Calculated properties

Compound, Case, Method, Shortest bond from adsorbate N to surface Ni [angstrom], Largest N-N bond length change upon adsorption [angstrom]
"N2 on unpassivated, bare Ni(111)", 1.20 intact molecules per nm², r²SCAN+rVV10, 1.81, 0.016